DFT results

formula & space group & system & functional & remark & result \\
\hline
BaIn2O4 & P21/m & - & MS-B86bl & doubtful: it includes the strain energy of another functional's geometry & E_form -1.82 eV atom⁻¹ \\
Ge2Mo & P6222 & +0.75% (0001) biaxial strain & r²SCAN & - & strain-induced change in total energy 1.639 meV/atom; half-trace of the in-plane stress tensor (compression negative) 2.268 GPa \\
PuRh2Si2 & I4/mmm & +1% (100) biaxial strain & MACE-MPA-0 (machine-learned potential) & not the ground state & average volume per atom 17.0 Å^3/atom \\
Co5MoRuW & C2 & ε_[010] = -0.8%, uniaxial & r²SCAN & - & first-shell Ru bond distance (max.) 2.636 Å; average lateral strain 0.209 % \\